Calculated properties

According to r²SCAN+rVV10, Fr₂AmBr₄ in I4/mmm has an Am 6d orbital occupancy per atom of 1.3, an Am 5f orbital occupancy per atom of 7.0, a centre of gravity of the occupied Am 5f states with respect to the top of the valence band of -0.25 eV, a Br 4p orbital occupancy per atom of 5.5 and a centre of gravity of the occupied Br 4p states with respect to the top of the valence band of -4.54 eV.